DFT results

Al/F co-substituted tetragonal HfO2 of space group P42/nmc, with Al on 6.25% of cation sites and F on 3.12% of anion sites, stress-free, one quasi-random Hf30Al2O62F2 cell by HSE06 on r2SCAN+rVV10 geometries (remark: the same calculation in r2SCAN+rVV10 missed its lab check) → energy relative to the polar Pca21 phase 36.0 meV per formula unit
(Al, Nb) co-doped monoclinic HfO2 (P21/c) with 3.12% Al and 3.12% Nb on the cation sites, stress-free, one quasi-random Hf30AlNbO64 cell by DFT (LDA) (remark: not checked against measurements) → energy relative to the polar Pca21 phase -53.1 meV per formula unit
Dy-doped antipolar orthorhombic Pbca ZrO2 with 12.5% Dy on the cation sites and 3.12% charge-compensating O vacancies on the O sites, stress-free, one quasi-random Zr28Dy4O62 cell by DFT (LDA) (remark: not checked against measurements; a more distorted form of the stress-free polar phase is lower) → energy relative to the polar Pca21 phase -19.8 meV per formula unit
antipolar orthorhombic Pbca Hf0.5Zr0.5O2 with a carbon cation fraction of 12.5%, stress-free, one quasi-random Hf14Zr14C4O64 cell by HSE06 on r2SCAN+rVV10 geometries (remark: not checked against measurements) → energy relative to the polar Pca21 phase -14.1 meV per formula unit
6.25 cat.% Sn-doped tetragonal ZrO2 (P42/nmc) with 1.56% uncompensated O vacancies per O site, stress-free, one quasi-random Zr30Sn2O63 cell by DFT-PBEsol (remark: the same calculation in r2SCAN+rVV10 missed its lab check) → energy relative to the polar Pca21 phase 14.7 meV per formula unit
monoclinic (P21/c) Hf0.5Zr0.5O2 with La on 3.12% of the cation sites, Y on 3.12% of the cation sites and compensating vacancies on 1.56% of the O sites, stress-free, one quasi-random Hf15Zr15LaYO63 cell by DFT-r2SCAN (remark: not checked against measurements) → energy relative to the polar Pca21 phase -37.0 meV per formula unit
non-polar orthorhombic (Pbcn) Hf0.5Zr0.5O2 with V on 6.25% of the cation sites and N on 3.12% of the anion sites, stress-free, one quasi-random Hf15Zr15V2O62N2 cell by HSE06 on r2SCAN+rVV10 geometries (remark: not checked against measurements) → energy relative to the polar Pca21 phase 5.1 meV per formula unit
Gd/F co-doped ZrO2 (antipolar o-phase, Pbca, 6.25% Gd on cation sites, 3.12% F on anion sites), stress-free, one quasi-random Zr30Gd2O62F2 cell by DFT-PBEsol (remark: not checked against measurements) → energy relative to the polar Pca21 phase -8.1 meV per formula unit
tetragonal (P42/nmc) Hf0.5Zr0.5O2 with uncompensated vacancies on 1.56% of the O sites, stress-free, one quasi-random Hf16Zr16O63 cell by DFT-r2SCAN (remark: the same calculation in r2SCAN+rVV10 missed its lab check) → energy relative to the polar Pca21 phase 53.8 meV per formula unit
t-phase (P42/nmc) ZrO2 containing 6.25 at.% Sr on a cation basis and compensating V_O on 3.12% of the O sites, with Sr successively filling adjacent cation planes parallel to (001) of the polar phase, stress-free, Zr30Sr2O62 cell by DFT-PBEsol (remark: the same calculation in r2SCAN+rVV10 missed its lab check; the tetragonal cell is distorted, and is tetragonal only on average) → energy relative to the polar Pca21 phase -17.0 meV per formula unit
monoclinic (P21/c) ZrO2 with Y on 12.5% of the cation sites and compensating vacancies on 3.12% of the O sites, with the dopants clustered on neighbouring sites, stress-free, Zr28Y4O62 cell by DFT-PBEsol (remark: not checked against measurements; the polar phase is strongly distorted) → energy relative to the polar Pca21 phase -33.3 meV per formula unit
non-polar orthorhombic (Pbcn) HfO2 with Y on 6.25% of the cation sites and compensating vacancies on 1.56% of the O sites, with the dopants filling adjacent cation planes in turn, normal to the polar phase's b axis, stress-free, Hf30Y2O63 cell by DFT-PBEsol (remark: not checked against measurements) → energy relative to the polar Pca21 phase 83.2 meV per formula unit
P21/c ZrO2 co-doped with 3.12% Gd on the cation sublattice and 1.56% F on the anion sublattice, stress-free, one quasi-random Zr31GdO63F cell by r2SCAN+rVV10 (remark: not checked against measurements) → energy relative to the polar Pca21 phase -29.7 meV per formula unit
antipolar Hf0.5Zr0.5O2 (orthorhombic, Pbca, No. 61) with cation-site occupancies of 6.25% Al and 6.25% Y and a compensating O-site vacancy fraction of 3.12%, stress-free, one quasi-random Hf14Zr14Al2Y2O62 cell by DFT-PBEsol (remark: not checked against measurements) → energy relative to the polar Pca21 phase -14.8 meV per formula unit
monoclinic (P21/c) HfO2 with La on 6.25% of the cation sites, Al on 6.25% of the cation sites and compensating vacancies on 3.12% of the O sites, stress-free, one quasi-random Hf28La2Al2O62 cell by HSE06 on r2SCAN+rVV10 geometries (remark: not checked against measurements; the polar phase is strongly distorted) → energy relative to the polar Pca21 phase -39.2 meV per formula unit
HfO2 in the tetragonal P42/nmc structure with In replacing 6.25% of the cations, charge-balanced by vacancies on 1.56% of the O sites, stress-free, one quasi-random Hf30In2O63 cell by HSE06 on r2SCAN+rVV10 geometries (remark: the same calculation in r2SCAN+rVV10 missed its lab check; the tetragonal cell is distorted, and is tetragonal only on average) → energy relative to the polar Pca21 phase 44.9 meV per formula unit